{"compound": "ordered In0.5Al0.5O", "space_group": "Cm, no. 8", "method": "rVV10", "hole eff. mass (directional harmonic avg.) [m0]": 0.459}
{"compound": "Li3Cl2At", "space_group": "Imm2, no. 44", "method": "HISS", "remark": "doubtful", "hole eff. mass (directional harmonic avg.) [m0]": 0.758}
{"compound": "ordered Fr2Se0.5S2.5", "space_group": "Cm, no. 8", "method": "r2SCAN+D3(BJ)-ATM+SOC", "remark": "doubtful", "hole eff. mass (directional harmonic avg.) [m0]": 3.181}
{"compound": "Sc2NbVO7", "space_group": "Cm, no. 8", "method": "r2SCAN", "remark": "doubtful", "hole eff. mass (directional harmonic avg.) [m0]": 2.941}
{"compound": "Ba4Sn3O10", "space_group": "I4/mmm, no. 139", "method": "PBEsol", "remark": "doubtful", "hole eff. mass (directional harmonic avg.) [m0]": 1.382}
{"compound": "SrCu2O4", "space_group": "I4_1/a, no. 88", "method": "PBEsol", "remark": "doubtful", "hole eff. mass (directional harmonic avg.) [m0]": 6.597}
{"compound": "BaSrOsH6", "space_group": "F-43m, no. 216", "method": "MS1", "hole eff. mass (directional harmonic avg.) [m0]": 3.952}
{"compound": "GaNbO4", "space_group": "F-43m, no. 216", "method": "BEEF-vdW", "remark": "doubtful", "hole eff. mass (directional harmonic avg.) [m0]": 3.821}